* HF2⁻-induced Si–Si cleavage of Si(OH)3-SiH3 in water (cluster model for Si), with 6 extra explicit water molecules and 1 M etchant, via an associative route: ωB97M-V/SMD//B3LYP-D4 (remark: this method missed its lab check) G(adduct intermediate) − G(separated reactants) at 25 °C 32.7 kJ/mol